- AsGa(1 1 0), 10.1 Å slab: PBEsol E<sub>vac</sub> − E<sub>CBM</sub> 4.26 eV; vs experimental value: electron affinity 4.07 eV (single crystal, (110) face, photoelectric threshold minus gap)
- rock salt BaS(0 0 1), 16.1 Å slab: r²SCAN E<sub>vac</sub> − E<sub>CBM</sub> 1.95 eV; vs experimental value: BaS (cubic, Fm-3m): electron affinity 0.84 eV (800 K)
- Cd4SSeTe2 in R3m, (11-20) surface, 4.4 Å film: r²SCAN E<sub>vac</sub> − E<sub>CBM</sub> 3.47 eV
- zinc-blende AlP in F-43m, (110) surface, 7.8 Å film: PW91 E<sub>vac</sub> − E<sub>CBM</sub> 4.22 eV
- orthorhombic Cd<sub>2</sub>SSe(1 0 0) in #31, 6.3 Å slab: HSE06@PBE E<sub>vac</sub> − E<sub>CBM</sub> 3.69 eV
- rhombohedral Bi2Se3 in R-3m, sheet, 2 layers: r²SCAN+rVV10 E<sub>vac</sub> − E<sub>CBM</sub> 5.06 eV
- 1T-SSeSn, 2D sheet, 1 monolayer: HSE06@PBE (remark: doubtful) E<sub>vac</sub> − E<sub>CBM</sub> 5.17 eV
- SrTe, (110) film, about 9 Å thick, with Zn for the outermost Sr: PBEsol E<sub>vac</sub> − E<sub>CBM</sub> 5.54 eV
- 3C-CSi(1 1 0) in #216, d<sub>slab</sub> = 6.2 Å, hydrogen termination: SCAN E<sub>vac</sub> − E<sub>CBM</sub> 2.49 eV
- roquesite (CuInS<sub>2</sub>), (1 1 0) surface, 3.9 Å slab: PBE E<sub>vac</sub> − E<sub>CBM</sub> 4.05 eV; vs experimental value: CuInS2 (chalcopyrite, I-42d): electron affinity 4.04 eV
- MgO<sub>3</sub>Si, film with its surfaces parallel to the (001) planes, approximately 7 Å thick, with S on the outermost O sites: vdW-DF-C09 E<sub>vac</sub> − E<sub>CBM</sub> 4.36 eV
- orthorhombic O<sub>2</sub>SrZn(0 0 1) in #62, 16.9 Å slab: PBEsol E<sub>vac</sub> − E<sub>CBM</sub> 3.37 eV
- hexagonal BrSbSn<sub>2</sub>(11-20) in #187, 4.3 Å slab: HSE06 E<sub>vac</sub> − E<sub>CBM</sub> 4.05 eV
- hexagonal La<sub>2</sub>O<sub>2</sub>S(11-20) in #164, 6.1 Å slab: PBE+D3 E<sub>vac</sub> − E<sub>CBM</sub> 1.68 eV
- wurtzite ClCu(11-20) in #186, 9.3 Å slab: PBE+D3(BJ) E<sub>vac</sub> − E<sub>CBM</sub> 3.83 eV
- α-F<sub>3</sub>Ga(10-10), 4.3 Å slab: HSE06@PBE E<sub>vac</sub> − E<sub>CBM</sub> 5.21 eV
- trigonal Si<sub>3</sub>Sn(11-20) in #156, d<sub>slab</sub> = 6.0 Å, hydrogen termination: PBEsol E<sub>vac</sub> − E<sub>CBM</sub> 3.11 eV
- ClCrO, 2D sheet: PBE E<sub>vac</sub> − E<sub>CBM</sub> 5.02 eV
- CdI2-type PtSe<sub>2</sub>, 2D sheet, 1 monolayer: rev-vdW-DF2 E<sub>vac</sub> − E<sub>CBM</sub> 4.43 eV
- GaAlPSb in R3m, (11-20) surface, 6.3 Å film: r²SCAN E<sub>vac</sub> − E<sub>CBM</sub> 4.87 eV
- CuPt-type AlInP<sub>2</sub>(11-20), 4.0 Å slab: PBE E<sub>vac</sub> − E<sub>CBM</sub> 3.87 eV
- monoclinic Al<sub>3</sub>Ga<sub>2</sub>Sb<sub>5</sub>(0 1 0) in #8, 4.4 Å slab: PBE E<sub>vac</sub> − E<sub>CBM</sub> 3.78 eV
- rock salt BrRb(1 1 0), 9.7 Å slab: PBEsol E<sub>vac</sub> − E<sub>CBM</sub> 1.69 eV
- diamond-cubic Ge in Fd-3m, (001) surface, 8.5 Å film, hydrogen-capped: MS2 E<sub>vac</sub> − E<sub>CBM</sub> 3.43 eV
- Ga4P2AsSb in R3m, (11-20) surface, 8.1 Å film: r²SCAN E<sub>vac</sub> − E<sub>CBM</sub> 3.96 eV
- rhombohedral GaInS<sub>3</sub>(10-10) in #155, 7.4 Å slab: PBE E<sub>vac</sub> − E<sub>CBM</sub> 4.94 eV
- tetragonal Cs<sub>2</sub>FI(1 0 0) in #127, 4.4 Å slab: PBEsol E<sub>vac</sub> − E<sub>CBM</sub> 1.00 eV
- SnGeS2 in Pmc21, sheet, 1 layer: rVV10 (remark: doubtful) E<sub>vac</sub> − E<sub>CBM</sub> 3.25 eV
- monoclinic Hf<sub>3</sub>S<sub>8</sub>Ti in #10, 2D sheet, 1 monolayer: rev-vdW-DF2 E<sub>vac</sub> − E<sub>CBM</sub> 5.77 eV
- wurtzite InN in P63mc, (11-20) surface, 7.2 Å film: PBE+D3 E<sub>vac</sub> − E<sub>CBM</sub> 4.84 eV; vs experimental value: InN (P63mc): electron affinity 5.8 eV (approximate value)
- beta-Ag<sub>2</sub>Se(1 0 0), 6.7 Å slab: revPBE E<sub>vac</sub> − E<sub>CBM</sub> 4.54 eV
- orthorhombic Al<sub>3</sub>AsSb<sub>2</sub>(0 1 0) in #44, 19.0 Å slab: PBE0@PBE E<sub>vac</sub> − E<sub>CBM</sub> 3.83 eV